Calculated properties

Q: What does r²SCAN+rVV10 give for non-polar orthorhombic (Pbcn) HfO2 with Al on 12.5% of the cation sites and W on 6.25% of the cation sites (stress-free, one quasi-random Hf26Al4W2O64 cell)?
A: The mean Bader net atomic charge on aluminum is 2.60 e, the mean Bader net atomic charge on hafnium is 2.73 e, the mean Bader net atomic charge on tungsten is 3.15 e and the mean Bader net atomic charge on oxygen is -1.37 e.

Q: What does r²SCAN+rVV10 give for zinc blende AlN with Ga on 12.5% of the cation sites and Gd on 12.5% of the cation sites (stress-free, one quasi-random Al36Ga6Gd6N48 cell)?
A: The mean Bader net atomic charge on aluminum is 2.48 e, the mean Bader net atomic charge on gadolinium is 1.85 e, the mean Bader net atomic charge on gallium is 1.60 e and the mean Bader net atomic charge on nitrogen is -2.29 e.